Simulation summary

Compound & Space group & Functional & Result \\
\hline
NaIrPtP2 & P3121 & DFT-PBE & E_form -0.6 eV per atom \\
CsNaBr2 & P4/mmm & G₀W₀@r2SCAN & calculated Eg,dir − Eg (G0W0, no excitonic effects) 0.17 eV \\